First-principles data

Crystal; Symmetry; System; Functional; Result
YGaN2; #164; -; DFT-PBEsol; median energy of the optical transitions 4.221 eV
PdTeO3; #11; biaxially strained by +2% in the (001) plane; DFT-r2SCAN; median energy of the optical transitions 5.387 eV
Y2VAsO8; I-4; -; DFT-r2SCAN; median energy of the optical transitions 8.408 eV
MoSe2; P-6m2; at 0.5 GPa; mTASK; median energy of the optical transitions 4.409 eV
In2TaNbO8; #3; -; DFT-r2SCAN; median energy of the optical transitions 7.854 eV
Pb3SnSe3Te; #38; -; DFT-r2SCAN; median energy of the optical transitions 2.447 eV
Fr2NaLiSe2; #115; -3% axial strain in the [100] direction; DFT-PBEsol; "median energy of the optical transitions 5.188 eV; energy relative to the unstrained cell 2.479 meV/atom; uniaxial stress, positive in tension -0.823 GPa"
Pb3Te2Br2; C2/m; +1.5% biaxial strain in the (001) plane; rVV10; median energy of the optical transitions 2.796 eV